Simulation summary

With rev-vdW-DF2, we obtain for AlH2 adsorbed on the Al/Cu-terminated (101) surface of θ-CuAl2 a d_min(Al–Cu), adsorbate Al to surface Cu of 2.38 Å, a shortest Al(adsorbate)–Al(surface) bond length of 2.79 Å, a d_min(H–Al), adsorbate H to surface Al of 1.79 Å and a longest Al-H bond length in the adsorbate of 1.71 Å.
Calculations on a zinc-on-yttrium substitution in cubic yttrium(III) oxide (Y site in a shell of 6 O, mean radius 2.28 Å, charge states +1 and 0 with net moments of 2 μB and 1 μB respectively) with HISS (remark: the same atoms are lower as another defect; such values missed their lab check) yield an emission linewidth at 0 K for electron capture by the +1 charge state of 0.56 eV.
With PBEsol on HSE06 geometries, we obtain for a complex of a lutetium-on-hafnium substitution and a fluorine-on-oxygen substitution in baddeleyite-type hafnium dioxide (charge state -1, total spin 1/2, O site with CN = 3 (avg. O–Hf 2.08 Å), point group ≈ C1) a total fluorine spin population of 0.01 electrons, a total hafnium spin population of 0.63 electrons, a total lutetium spin population of 0.00 electrons and a total oxygen spin population of 0.36 electrons.
With r²SCAN on HSE06 geometries, we obtain for a complex of the hydrogen interstitial and a phosphorus-on-silicon substitution in tetragonal zirconium orthosilicate in I41/amd (charge -1, spin 1/2, about C1 symmetry, nucleus: O with 1 Si at 1.61 Å and 2 Zr at 2.19 to 2.20 Å, 2.2 Å from the atom with the most spin) (remark: this charge is never the stable one) an integrated spin magnetization in the atom's Voronoi volume of 0.033 electrons.
Calculations on the gas-phase protolysis Ga(CH3)(OH)2 + H2O → Ga(OH)3 + CH4 with PW6B95-D3(BJ)//ωB97X-D3(BJ) yield a ΔH of reaction at 298 K of -58.4 kJ/mol.
With PBE0-D3(BJ)/SMD//B3LYP-D4, we obtain for the aqueous cleavage of the Si-H bond of SiH2(CH3)-H (a cluster model of hydrogen-rich SiC or SiCO) by OH⁻ (3 further explicit waters, etchant at 1 mol/L, associative path) (remark: this method missed its lab check) a ΔG of the product complex vs. separated reactants (25 °C) of -63.8 kJ/mol.
Calculations on an O vacancy near the interface of amorphous La2O3 on amorphous HfO2 (3.2 Å into the amorphous HfO2 from interface 1, at a site bonded to 4 Hf) with DFT-HSE06 (remark: one site in one model; the glass itself may hold the carrier; the defect moves or rebonds away from this site; not converged with the cell's size; a lower structure may be missing; this method missed its lab check) yield a +2/0 CTL referenced to the VBM of amorphous La2O3 of 3.94 eV, an E_c − E(+2/0), amorphous La2O3 of 0.79 eV, a +2/0 CTL referenced to the VBM of amorphous HfO2 of 4.61 eV and an E_c − E(+2/0), amorphous HfO2 of 0.94 eV.
Calculations on the gas-phase dissociative electron attachment e⁻ + VCl3(NHtBu) → VCl2(NHtBu)⁻ (rearranged) + Cl with PBE0-D3(BJ)//ωB97X-D3(BJ) (remark: not checked against measurements) yield a thermochemical reaction threshold ΔE(0 K) of 1.49 eV.